Calculated properties

* tetragonal Ag3Zn (space group I4/mmm): DFT (r2SCAN) average volume per atom 16.5 Å³ per atom
* Ga4Bi3Sb (space group P-43m): optB88-vdW average volume per atom 33.1 Å³ per atom
* LaPtSi (space group I41md): MS1 average volume per atom 22.0 Å³ per atom
* Ga4SnSb2Se (space group I-42m): DFT (LDA) average volume per atom 26.8 Å³ per atom